r2SCAN + transition-state theory with r2SCAN vibrations predicts that orthorhombic Ni2Si [No. 62] (Ni excess of 0.2 at.%) (remark: this method missed its lab check on diffusion in compounds; a lower path may exist) has an activation energy for net-transport (not tracer) diffusion of Ni along the a axis at 300 °C of 2.54 eV, a lg D of Ni parallel to a at 100 °C, mass-transport diffusivity rather than tracer diffusivity, D in cm² s⁻¹ of -35.4, a lg D of Ni parallel to a at 300 °C, mass-transport diffusivity rather than tracer diffusivity, D in cm² s⁻¹ of -23.4, a lg D of Ni parallel to a at 400 °C, mass-transport diffusivity rather than tracer diffusivity, D in cm² s⁻¹ of -20.1, a frequency factor D0 for net Ni transport along a (not the tracer value) of 0.08 cm²/s and an activation volume of the non-tracer, net-transport diffusivity of Ni in the [100] direction of 1.02 atomic volumes.

r2SCAN + transition-state theory with r2SCAN vibrations predicts that orthorhombic NiSi [No. 62] (Si excess of 0.2 at.%) (remark: this method missed its lab check on diffusion in compounds; a lower path may exist) has an Ea of the net-transport (non-tracer) diffusivity of Ni along b at 300 °C of 2.01 eV, a log₁₀ of the b-axis Ni diffusivity for net mass transport (not the tracer diffusivity) in cm²/s at 100 °C of -31.4, a log₁₀ of the b-axis Ni diffusivity for net mass transport (not the tracer diffusivity) in cm²/s at 300 °C of -21.9, a log₁₀ of the b-axis Ni diffusivity for net mass transport (not the tracer diffusivity) in cm²/s at 400 °C of -19.3, a pre-exponential factor of the net-transport (non-tracer) diffusion coefficient of Ni along the b axis of 5e-05 cm²/s and an activation volume of the non-tracer, net-transport diffusivity of Ni in the [010] direction of 0.56 atomic volumes.